rVV10 predicts that C3H3BrO2 [Cmc21] (at 4 GPa) (remark: doubtful) has a CBM effective mass of 2.17 m_0. optPBE-vdW gives InAl3P2SbAs [Cm] a CBM effective mass of 0.14 m_0. BLYP+D3(BJ) gives Mg₂SnS₄ [I4̄2m, No. 121] a CBM effective mass of 0.34 m_0. AM05 predicts that MgMnBr₆ [P312, No. 149] (remark: doubtful: the gap is so narrow that the bands may be inverted) has a CBM effective mass of 1.33 m_0.